An O vacancy holding one H (charge 0; as H on metal; the missing O was bonded to 2 Ga and 2 Zn; nearest metals Ga at 1.8 Å, Ga at 2.0 Å, Zn at 2.1 Å, Zn at 2.7 Å and Zn at 2.8 Å) in amorphous Ga-Zn oxide (Ga:Zn = 2:1) was studied in HSE06 on r2SCAN geometries (remark: not checked against measurements; a learned potential made the glass; this form is never the stable one in HSE06), where its rms EPR linewidth ΔB_rms (whole pattern, In, Ga and H hyperfine structure) equals 120.2 mT, its standard deviation σ of the entire In, Ga and H hyperfine pattern in ESR after removing the nucleus with the largest contribution equals 9.4 mT and its spin delocalization (participation ratio, fraction of the ~170-atom cell) equals 0.026.